Computed values

We ran r2SCAN+D4 on the Cd4S4SeZn (11-20) surface (R3m) (8.2 Å thin film) and found that its calculated minimum vertical band gap is 2.124 eV.
When Re substituting for Mo in MoNi5 (F-43m) (1 in 4) is calculated with DFT-LDA, the electronic DOS in a window of about ±0.4 eV centered on the Fermi energy is 1.069 states/eV per atom.
When ScAsO3 (R3m) is calculated with WC, the atomic volume is 14.4 A^3/atom.
When the LuO6ScY2 (010) surface (P2_1/c) (5.5 Å thin film) is calculated with hybrid DFT (HSE06), the surface energy per unit area is 1.39 J/m2.